1. orthorhombic Co2 Li1 Na1 O3 (space group P2$_1$2$_1$2$_1$, No. 19): DFT (r2SCAN) net moment 0.00 μB/atom
2. trigonal Co2 Rh1 Ru1 (space group P3m1, No. 156), +1.5% biaxial strain in the (0001) plane: PW91 net moment 0.75 μB/atom
3. tetragonal Mn3 S2 Se1 (space group I$\bar{4}$m2, No. 119), spins alternating (100) planes: LAK net moment 0.00 μB/atom
4. cubic B6 Ce1 (space group Pm$\bar{3}$m, No. 221), +1% uniaxial strain along [111]: DFT (LDA) net moment 0.10 μB/atom
5. VMoO5 (space group P4/n), -1.2% biaxial strain in the (001) plane: DFT (LDA) net moment 0.05 μB/atom
6. tetragonal Ca1 Mn1 O2 S1 (space group P4/mmm, No. 123), at 6 GPa: DFT (PBE) net moment 0.00 μB/atom
7. orthorhombic Cu4 Mn2 Sc3 Si6 (space group Immm, No. 71): DFT (PBE) net moment 0.00 μB/atom
8. Fe3Pt (space group R-3m): WC net moment 2.10 μB/atom; vs lab value: Fe3Pt (Cu3Au (L1_2) type, ordered, Pm-3m): saturation moment per atom 2.2 μB (extrapolated to 0 K, magnetization)
9. tetragonal Ba1 O6 Ru1 Sr1 Ti1 (space group I$\bar{4}$m2, No. 119): hybrid DFT (HSE06) net moment 0.20 μB/atom
10. cubic LaFeO3 (space group Pm-3m), at 2 GPa: TPSS net moment 0.56 μB/atom; vs lab value: LaFeO3 (orthorhombic perovskite, Pnma) at ambient pressure: saturation moment per atom 0.0088 μB (single crystal, in a saturating field, weak ferromagnetic moment of canted antiferromagnet)
11. TiTaAl4 (space group F222): DFT (PBE) net moment 0.07 μB/atom
12. monoclinic MnSb$_2$S$_4$, +1.5% biaxial strain in the (001) plane, other dimensions held: HSEsol net moment 0.71 μB/atom
13. monoclinic Ag3 Au1 O6 V2 (space group Pc, No. 7): DFT (r2SCAN) net moment 0.17 μB/atom
14. rhombohedral Bi2 Fe1 O6 Ru1 (space group R3, No. 146), -1.2% biaxial strain in the (0001) plane: WC net moment 0.40 μB/atom
15. monoclinic Co1 Ni2 Rh1 (space group C2/m, No. 12): DFT (PBEsol) net moment 0.94 μB/atom
16. tetragonal Co7 Fe1 (space group P4/mmm, No. 123): vdW-DF-C09 net moment 1.71 μB/atom
17. orthorhombic O5 Tl1 V2 (space group Pmn2$_1$, No. 31): DFT (r2SCAN) net moment 0.12 μB/atom
18. orthorhombic Co3 Fe1 Mn1 Ni3 (space group Pmm2, No. 25), on the lattice of MnFePd3Ni3: LAK net moment 1.86 μB/atom
19. orthorhombic Cs1 F6 Mn1 Ni1 (space group Imma, No. 74): DFT (r2SCAN) net moment 0.22 μB/atom
20. orthorhombic Fe1 Pt2 Re1 (space group Pmmm, No. 47), on the lattice of MnFePt2: DFT (r2SCAN) net moment 0.00 μB/atom
21. O3-LiNiO$_2$, +3.6% biaxial strain in the (0001) plane: WC net moment 0.25 μB/atom
22. orthorhombic Cu2 Mn1 Sn1 (space group Cmcm, No. 63), -1.5% biaxial strain in the (100) plane: DFT (r2SCAN) net moment 0.98 μB/atom; vs lab value: unstrained Cu2 Mn1 Sn1 (Fm-3m): saturation moment per atom 1.02 μB (printed as average moment per Mn atom)
23. hexagonal Al2 Fe2 Hf1 Zr1 (space group P$\bar{6}$2m, No. 189): DFT (PBEsol) net moment 0.01 μB/atom
24. monoclinic Fe3 Ni4 (space group C2/m, No. 12): DFT (r2SCAN) net moment 1.64 μB/atom